r²SCAN run on amorphous Ga-Zn mixed oxide with a molar Ga-to-Zn ratio of 5:1, O atom (bonded to 3 Ga; 3.24 Å from the defect) at an O vacancy (charge 0; the missing O was bonded to 2 Ga and 1 Zn; nearest metals Ga at 1.6 Å, Ga at 1.6 Å, Zn at 2.3 Å, Ga at 2.9 Å and Ga at 3.2 Å) (remark: such values missed their lab check; a learned potential made the glass) finished: ¹⁷O QCC (C_Q) = 5.61 MHz, asymmetry ηQ of the quadrupole coupling tensor = 0.58
HSE06 on r2SCAN geometries run on amorphous In-Ga oxide (In:Ga = 3:1), O atom (bonded to 3 In; 3.74 Å from the defect) at interstitial H (charge +1; as a hydroxyl; nearest metals Ga at 2.5 Å, In at 2.6 Å, In at 2.9 Å, In at 3.0 Å and In at 3.1 Å) (remark: such values missed their lab check; a learned potential made the glass) finished: ¹⁷O QCC (C_Q) = 5.04 MHz
r²SCAN run on amorphous In-Ga mixed oxide with a molar In-to-Ga ratio of 1:5, O atom (bonded to 3 Ga at 1.83 to 1.87 Å), quenched structure 8, no defects (remark: such values missed their lab check; a learned potential made the glass) finished: ¹⁷O QCC (C_Q) = 5.56 MHz, asymmetry ηQ of the quadrupole coupling tensor = 0.45
r²SCAN run on amorphous In-Ga-Zn oxide (In:Ga:Zn = 3:2:1), O atom (bonded to 2 Ga and 1 Zn; 3.41 Å from the defect) at an O vacancy holding two H (charge +2; as one H on metal and a hydroxyl; the missing O was bonded to 2 In, 1 Ga and 1 Zn; nearest metals Zn at 1.8 Å, Ga at 1.9 Å, In at 2.8 Å, In at 2.8 Å and In at 3.2 Å) (remark: such values missed their lab check; a learned potential made the glass; the sign means little, as η is near 1) finished: ¹⁷O QCC (C_Q) = 4.89 MHz, asymmetry ηQ of the quadrupole coupling tensor = 0.95
HSE06 on r2SCAN geometries run on amorphous In-Zn mixed oxide with a molar In-to-Zn ratio of 1:5, O atom (bonded to 3 In and 1 Zn; 3.86 Å from the defect) at an O vacancy with one H 3.5 Å away (charge -1; as H on metal; the missing O was bonded to 1 In and 3 Zn; the metals nearest to the vacant site are In at 1.6 Å, Zn at 1.9 Å, Zn at 2.6 Å, Zn at 2.6 Å and Zn at 3.0 Å) (remark: such values missed their lab check; a learned potential made the glass; metals trap two of the electrons, and in HSE06 such forms are almost never as stable as charge +1; includes a lasting rearrangement of the glass) finished: ¹⁷O QCC (C_Q) = 1.95 MHz
LAK on r2SCAN geometries run on amorphous In-Zn mixed oxide with a molar In-to-Zn ratio of 5:1, O atom (bonded to 3 In; 3.09 Å from the defect) at interstitial H (charge -1; as a hydroxyl; nearest metals Zn at 2.2 Å, In at 2.3 Å, In at 2.6 Å, In at 2.8 Å and In at 3.4 Å) (remark: such values missed their lab check; a learned potential made the glass; it may ionize in a larger cell; metals trap two of the electrons, and in HSE06 such forms are almost never as stable as charge +1) finished: ¹⁷O QCC (C_Q) = 5.34 MHz
r²SCAN run on amorphous In-Ga-Zn oxide (In:Ga:Zn = 4:1:1), O atom (bonded to 2 In and 1 Ga; 3.36 Å from the defect) at an O vacancy (charge 0; the missing O was bonded to 2 In, 1 Ga and 1 Zn; nearest metals Zn at 1.7 Å, Ga at 2.0 Å, In at 2.4 Å, In at 2.6 Å and Ga at 3.2 Å) (remark: such values missed their lab check; a learned potential made the glass) finished: ¹⁷O QCC (C_Q) = 6.03 MHz, asymmetry ηQ of the quadrupole coupling tensor = 0.12
HSE06 on r2SCAN geometries run on amorphous Ga-Zn oxide (Ga:Zn = 1:5), O atom (bonded to 1 Ga and 2 Zn at 1.81 to 1.96 Å), defect-free, quenched sample 4 (remark: such values missed their lab check; a learned potential made the glass) finished: ¹⁷O QCC (C_Q) = 4.74 MHz
r²SCAN run on amorphous In-Zn mixed oxide with a molar In-to-Zn ratio of 1:2, O atom (bonded to 2 In and 2 Zn; 3.47 Å from the defect) at an O vacancy (charge 0; the missing O was bonded to 3 Zn; nearest metals Zn at 1.5 Å, Zn at 1.7 Å, Zn at 1.7 Å, Zn at 2.9 Å and Zn at 3.2 Å) (remark: such values missed their lab check; a learned potential made the glass; the sign means little, as η is near 1) finished: ¹⁷O QCC (C_Q) = -2.97 MHz, asymmetry ηQ of the quadrupole coupling tensor = 0.90
LAK on r2SCAN geometries run on amorphous In-Ga-Zn oxide (In:Ga:Zn = 5:1:3), O atom (neighbours Zn at 1.98 Å (which has 5 O), In at 2.13 Å (6 O), In at 2.20 Å (4 O), In at 2.23 Å (6 O); 3.9 Å from the defect) at an O vacancy holding one H (charge -1; as H on metal; the missing O was bonded to 4 In; nearest metals In at 1.8 Å, In at 1.9 Å, In at 2.1 Å, In at 2.8 Å and Ga at 3.7 Å) (remark: such values missed their lab check; a learned potential made the glass; it may ionize in a larger cell; metals trap two of the electrons, and in HSE06 such forms are almost never as stable as charge +1; the sign means little, as η is near 1) finished: ¹⁷O QCC (C_Q) = 2.95 MHz, asymmetry ηQ of the quadrupole coupling tensor = 0.98
LAK on r2SCAN geometries run on amorphous In-Ga mixed oxide with a molar In-to-Ga ratio of 2:1, O atom (bonded to 2 In and 1 Ga; 3.87 Å from the defect) (the lower in coupling of 2 such) at interstitial H (charge +1; as a hydroxyl; nearest metals In at 2.5 Å, In at 2.6 Å, In at 2.7 Å, In at 2.7 Å and Ga at 3.2 Å) (remark: such values missed their lab check; a learned potential made the glass; the sign means little, as η is near 1) finished: ¹⁷O QCC (C_Q) = -4.08 MHz
LAK on r2SCAN geometries run on amorphous Ga-Zn mixed oxide with a molar Ga-to-Zn ratio of 1:1, O atom (bonded to 2 Ga and 1 Zn; 3.28 Å from the defect) at an O vacancy with one H 2.2 Å away (charge -1; as H on metal; the missing O was bonded to 2 Ga and 2 Zn; the metals nearest to the vacant site are Ga at 1.4 Å, Ga at 1.6 Å, Zn at 2.1 Å, Zn at 2.6 Å and Zn at 2.7 Å) (remark: such values missed their lab check; a learned potential made the glass; metals trap two of the electrons) finished: ¹⁷O QCC (C_Q) = 4.68 MHz
r²SCAN run on InGaZnO4 in the amorphous phase, O atom (bonded to 2 In, 1 Ga and 1 Zn; to 1 In and 2 Ga without the defect; 2.39 Å from the defect) at an O vacancy with one H 2.3 Å away (charge -1; as H on metal; the missing O was bonded to 1 In and 2 Ga; the metals nearest to the vacant site are Ga at 1.5 Å, Zn at 1.6 Å, Zn at 2.3 Å, Ga at 2.5 Å and Ga at 3.0 Å) (remark: such values missed their lab check; a learned potential made the glass; metals trap two of the electrons, and in HSE06 such forms are almost never as stable as charge +1) finished: ¹⁷O QCC (C_Q) = -3.59 MHz, asymmetry ηQ of the quadrupole coupling tensor = 0.13
LAK on r2SCAN geometries run on amorphous 5:1:6 indium-gallium-zinc oxide, O atom (bonded to 3 In and 1 Zn; 3.84 Å from the defect) at interstitial H (charge +1; as a hydroxyl; nearest metals Ga at 2.4 Å, In at 2.6 Å, Zn at 2.9 Å, In at 3.1 Å and In at 3.2 Å) (remark: such values missed their lab check; a learned potential made the glass) finished: ¹⁷O QCC (C_Q) = -2.92 MHz
HSE06 on r2SCAN geometries run on amorphous 1:3:6 indium-gallium-zinc oxide, O atom (bonded to 1 Ga and 3 Zn; to 1 Ga and 2 Zn without the defect; 3.19 Å from the defect) at interstitial H (charge +1; as a hydroxyl; nearest metals Zn at 2.4 Å, Zn at 2.4 Å, Zn at 2.6 Å, Ga at 2.8 Å and Zn at 2.8 Å) (remark: such values missed their lab check; a learned potential made the glass; includes a lasting rearrangement of the glass) finished: ¹⁷O QCC (C_Q) = -3.29 MHz
HSE06 on r2SCAN geometries run on amorphous Ga2O3, O atom (bonded to 3 Ga; 2.75 Å from the defect) at an O vacancy (charge +2; the missing O was bonded to 2 Ga; nearest metals Ga at 2.5 Å, Ga at 2.9 Å, Ga at 3.2 Å, Ga at 3.4 Å and Ga at 3.6 Å) (remark: such values missed their lab check; a learned potential made the glass; includes a lasting rearrangement of the glass) finished: ¹⁷O QCC (C_Q) = 6.92 MHz
r²SCAN run on amorphous 1:3:2 indium-gallium-zinc oxide, O atom (bonded to 1 In and 2 Ga; 3.86 Å from the defect) at interstitial H (charge -1; as a hydroxyl; nearest metals Zn at 2.4 Å, Zn at 2.4 Å, Zn at 2.4 Å, Ga at 2.6 Å and In at 2.7 Å) (remark: such values missed their lab check; a learned potential made the glass; metals trap two of the electrons, and in HSE06 such forms are almost never as stable as charge +1; includes a lasting rearrangement of the glass) finished: ¹⁷O QCC (C_Q) = 5.16 MHz, asymmetry ηQ of the quadrupole coupling tensor = 0.47
r²SCAN run on amorphous Ga-Zn mixed oxide with a molar Ga-to-Zn ratio of 2:1, O atom (bonded to 2 Ga and 1 Zn at 1.83 to 1.97 Å) (the lower in coupling of 2 such), quenched structure 4, no defects (remark: such values missed their lab check; a learned potential made the glass) finished: ¹⁷O QCC (C_Q) = 4.67 MHz, asymmetry ηQ of the quadrupole coupling tensor = 0.79
HSE06 on r2SCAN geometries run on amorphous In-Ga-Zn oxide (In:Ga:Zn = 1:1:2), O atom (bonded to 1 In, 1 Ga and 2 Zn; 2.75 Å from the defect) at an O vacancy holding one H (charge -1; as H on metal; the missing O was bonded to 2 In and 2 Zn; nearest metals Zn at 1.9 Å, In at 2.1 Å, Zn at 2.7 Å, In at 3.0 Å and Ga at 3.2 Å) (remark: such values missed their lab check; a learned potential made the glass; metals trap two of the electrons, and in HSE06 such forms are almost never as stable as charge +1) finished: ¹⁷O QCC (C_Q) = -1.28 MHz
LAK on r2SCAN geometries run on amorphous 3:1:1 indium-gallium-zinc oxide, O atom (bonded to 1 In and 3 Zn; 2.17 Å from the defect) at interstitial H (charge -1; as a hydroxyl; nearest metals Zn at 2.4 Å, Zn at 2.7 Å, In at 2.7 Å, In at 2.9 Å and In at 2.9 Å) (remark: such values missed their lab check; a learned potential made the glass; metals trap two of the electrons, and in HSE06 such forms are almost never as stable as charge +1; includes a lasting rearrangement of the glass; the sign means little, as η is near 1) finished: ¹⁷O QCC (C_Q) = 1.15 MHz
r²SCAN run on amorphous Ga-Zn mixed oxide with a molar Ga-to-Zn ratio of 1:2, O atom (bonded to 1 Ga and 2 Zn; 2.88 Å from the defect) at interstitial H (charge -1; as H on metal; nearest metals Zn at 1.6 Å, Zn at 1.7 Å, Ga at 2.5 Å, Zn at 2.9 Å and Zn at 2.9 Å) (remark: such values missed their lab check; a learned potential made the glass; usually not the lowest form at this charge; includes a lasting rearrangement of the glass) finished: ¹⁷O QCC (C_Q) = 4.67 MHz, asymmetry ηQ of the quadrupole coupling tensor = 0.20
r²SCAN run on amorphous In-Ga oxide (In:Ga = 1:2), O atom (bonded to 1 In and 2 Ga; to 2 In and 2 Ga without the defect; 2.13 Å from the defect) at an O vacancy (charge 0; the missing O was bonded to 1 In and 2 Ga; nearest metals In at 1.6 Å, Ga at 1.7 Å, Ga at 2.4 Å, Ga at 3.2 Å and Ga at 3.7 Å) (remark: such values missed their lab check; a learned potential made the glass) finished: ¹⁷O QCC (C_Q) = 6.10 MHz, asymmetry ηQ of the quadrupole coupling tensor = 0.25
r²SCAN run on amorphous In-Ga-Zn oxide (In:Ga:Zn = 1:4:1), O atom (bonded to 1 In and 2 Ga at 1.83 to 2.09 Å), defect-free, quenched sample 5 (remark: such values missed their lab check; a learned potential made the glass) finished: ¹⁷O QCC (C_Q) = 5.72 MHz, asymmetry ηQ of the quadrupole coupling tensor = 0.19
HSE06 on r2SCAN geometries run on amorphous In-Ga-Zn oxide (In:Ga:Zn = 2:1:3), O atom (bonded to 2 In and 2 Zn; 3.80 Å from the defect) at interstitial H (charge -1; as H on metal; nearest metals In at 1.8 Å, Zn at 2.4 Å, Zn at 2.5 Å, In at 2.8 Å and Zn at 3.0 Å) (remark: such values missed their lab check; a learned potential made the glass; usually not the lowest form at this charge) finished: ¹⁷O QCC (C_Q) = 1.56 MHz
LAK on r2SCAN geometries run on amorphous 1:2:1 indium-gallium-zinc oxide, O atom (bonded to 1 In and 2 Ga; to 1 In and 3 Ga without the defect; 2.59 Å from the defect) at an O vacancy (charge +2; the missing O was bonded to 1 In and 3 Ga; nearest metals In at 2.0 Å, Ga at 2.3 Å, Ga at 2.3 Å, Ga at 2.6 Å and Ga at 3.4 Å) (remark: such values missed their lab check; a learned potential made the glass; includes a lasting rearrangement of the glass; the sign means little, as η is near 1) finished: ¹⁷O QCC (C_Q) = -3.73 MHz
HSE06 on r2SCAN geometries run on In2O3 in the amorphous phase, O atom (bonded to 4 In at 2.15 to 2.42 Å), quenched structure 6, no defects (remark: such values missed their lab check; a learned potential made the glass) finished: ¹⁷O QCC (C_Q) = 4.44 MHz
r²SCAN run on amorphous In-Ga oxide (In:Ga = 1:1), O atom (bonded to 2 In and 1 Ga at 1.86 to 2.11 Å), defect-free, quenched sample 6 (remark: such values missed their lab check; a learned potential made the glass) finished: ¹⁷O QCC (C_Q) = 4.49 MHz, asymmetry ηQ of the quadrupole coupling tensor = 0.81